First-principles data

Q: What does DFT-r2SCAN give for triclinic ordered CaTiGe0.25Si0.75O5 [P1, #1]?
A: The single-crystal elastic constant C45 is 28.1 GPa, the single-crystal elastic constant C46 is -1.1 GPa and the single-crystal elastic constant C56 is -0.3 GPa.

Task: estimate the DFT-r2SCAN result for Fe2Si [P-3m1].
Answer: maximum spin moment within an atomic sphere 2.83 μB

Task: estimate the DFT-r2SCAN result for hexagonal BaAuIn [P-6m2, #187].
Answer: Ba-site Vzz -4.96 ×10²¹ V/m², quadrupole asymmetry parameter for barium 0.00, absolute value of the nuclear quadrupole coupling constant of barium 28.3 MHz, highest-frequency Ba NQR line 14.2 MHz, In-site Vzz 14.3 ×10²¹ V/m² and quadrupole asymmetry parameter for indium 0.00

Q: What does r2SCAN+rVV10 give for rhombohedral Y2GeAt2 [R-3m, #166]?
A: The calculated direct band gap is 0.81 eV and the calculated band gap including spin-orbit coupling is 0.00 eV.

Task: estimate the DFT-r2SCAN result for Ta2V3W6 [C2/m].
Answer: total ms (with SOC) 0.97 μB per formula unit

Task: estimate the DFT-r2SCAN result for monoclinic Sr2Ir2Ga3 [C2/m, #12].
Answer: optical dielectric constant (real part, 633 nm) -3.9 and imaginary part of the dielectric function at 633 nm 13

Task: estimate the DFT-r2SCAN result for triclinic YZr5O12 [P1, #1].
Answer: avg. Bader vol. (Y) 11.9 Å³, avg. Bader vol. (Zr) 10.0 Å³ and avg. Bader vol. (O) 12.5 Å³

Task: estimate the DFT-r2SCAN result for Ti2GaAl [P4/mmm].
Answer: single-crystal elastic constant C11 218 GPa, single-crystal elastic constant C12 68.6 GPa, single-crystal elastic constant C13 89.4 GPa, single-crystal elastic constant C33 194 GPa, single-crystal elastic constant C44 120 GPa and single-crystal elastic constant C66 53.6 GPa

Task: estimate the DFT-r2SCAN result for Cr2RhB2 [Immm].
Answer: avg. Bader vol. (Cr) 10.1 Å³, avg. Bader vol. (Rh) 15.5 Å³ and avg. Bader vol. (B) 8.2 Å³

Task: estimate the DFT-r2SCAN result for YPt3P [I4mm].
Answer: (ρλ)_max (worst transport axis) 20.6 ×10⁻¹⁶ Ω m²

Q: What does DFT-r2SCAN give for hexagonal RbCd(CO3)F [P-6c2, #188]?
A: The electron DOS mass mde is 0.57 m0, the conduction band effective density of states Nc at 300 K is 1.1e+19 cm⁻³, the energy of the next conduction band above the lowest one is 1.54 eV, the mh* is 7.6 m0, the valence band DOS mass is 28 m0 and the effective density of states for holes at T = 300 K is 3.7e+21 cm⁻³.

Task: estimate the DFT-r2SCAN result for monoclinic YMg3In2 [C2/m, #12].
Answer: single-crystal elastic constant C44 29.6 GPa, single-crystal elastic constant C55 22.0 GPa, single-crystal elastic constant C66 37.2 GPa, single-crystal elastic constant C15 1.3 GPa, single-crystal elastic constant C25 2.3 GPa and single-crystal elastic constant C35 8.6 GPa

Q: What does DFT-r2SCAN give for orthorhombic SrZn2AsN [Cmcm, #63]?
A: The 2p orbital population per N atom (occupied states) is 4.9 and the barycentre of the filled part of the N 2p band referenced to the valence band edge Ev is -2.21 eV.

Task: estimate the DFT-r2SCAN result for monoclinic Li2PaPuSe4 [P2/m, #10].
Answer: density of states at the Fermi energy including spin-orbit interaction 0.40 per eV per atom

Task: estimate the DFT-r2SCAN result for NiRh3Zn6 [P21/m].
Answer: Ni–Zn nearest-neighbor distance 2.45 Å, Rh–Zn nearest-neighbor distance 2.48 Å and minimum Zn–Zn interatomic distance 2.54 Å

Q: What does DFT-r2SCAN give for scheelite-type RbIO4?
A: The electron DOS mass mde is 0.77 m0, the conduction band effective density of states Nc at 300 K is 1.7e+19 cm⁻³, the energy of the next conduction band above the lowest one is 1.09 eV, the mh* is 17 m0, the valence band DOS mass is 26 m0 and the effective density of states for holes at T = 300 K is 3.2e+21 cm⁻³.